DFT results

Task: estimate the LAK result for NaIO₂H₂ (space group Cmcm, no. 63) (fixed NaIO₂F₂ cell) (remark: doubtful).
Answer: hole effective mass mh* harmonically averaged over directions 2.276 m_e

In experiments on unstrained WO3 (tetragonal, P4/nmm), a = 5.25, c = 3.915 Å (above 700 °C). In experiments on unstrained WO3 (α), the density is 7.29 g/cm³ (theoretical (fully dense) density).
Task: estimate the DFT (LDA) result for tetragonal WO₃ (space group P4/nmm, no. 129) (under biaxial strain of -0.8% in the (001) plane).
Answer: lattice parameter along the a axis 5.263 Å, c-axis lattice parameter 3.901 Å, crystallographic density Dx 7.125 g/cm^3, ⟨dNN⟩ 1.820 Å, d_min(W–first shell) 1.762 Å and longest W bond length in the first coordination shell 2.140 Å

Q: What does DFT (LDA) give for In₃GaTe₂Se₂ (space group P3m1, no. 156) (under biaxial strain of +0.8% in the (0001) plane)?
A: The strain-induced change in total energy is 0.908 meV atom⁻¹ and the average in-plane stress (σxx + σyy)/2 (tensile > 0) is 0.597 GPa.

Task: estimate the HSE06@PBE result for Zn₄ZrGeSi₂N₈ (space group P1, no. 1).
Answer: calculated bandgap energy 3.65 eV